Pt2Te3 (R-3c), neutral Pt vacancy, 30-atom cell, Te-rich / PET-OMat-S (machine-learned potential) / defect formation energy: 0.0 eV
RbScGeCl6 (P312, #149), neutral chlorine-site vacancy (VCl), 27 atoms per supercell, pure elements as reference / HSE06 (remark: doubtful: it includes the strain energy of another functional's geometry) / defect formation energy: 3.2 eV
Zr5Si2As (Fmmm, #69), neutral arsenic-site vacancy (VAs), 32 atoms per supercell, pure elements as reference / LDA (remark: doubtful: it includes the strain energy of another functional's geometry) / defect formation energy: 5.7 eV
Ga4N3As (Pm, #6), neutral nitrogen-site vacancy (VN) (site 4 of 6), 32 atoms per supercell, pure elements as reference / r2SCAN / defect formation energy: 3.2 eV
Sr2IrGe (Amm2, #38), neutral strontium-site vacancy (VSr) (next to 4 Ge and 3 Ir), 32 atoms per supercell, pure elements as reference / MACE-MPA-0 (machine-learned potential) / defect formation energy: 2.0 eV
Nb2MoAl9 (C2/m, #12), neutral molybdenum antisite on the aluminum site (MoAl) (site 3 of 5), 36 atoms per supercell, pure elements as reference / SevenNet-l3i5 (machine-learned potential) / defect formation energy: 0.7 eV
CaB2N4H16 (C2/m, #12), neutral boron antisite on the nitrogen site (BN), 69 atoms per supercell, pure elements as reference / PET-OMat-S+D3(BJ) (machine-learned potential) / defect formation energy: 0.4 eV
TaRu3IrCo3 (P-4m2), neutral Ta-on-Co antisite (next to 2 Co, 2 Ir, 6 Ru and 2 Ta), 32-atom cell, from the pure elements / PET-OMat-S (machine-learned potential) / defect formation energy: -0.4 eV